Computed values

Formula & Symmetry & Method & Bulk modulus K [GPa] \\
\hline
IrPd$_2$Zn$_8$ & Immm & r²SCAN & 135 \\
Ca$_5$YIn$_6$ & Immm & r²SCAN & 42 \\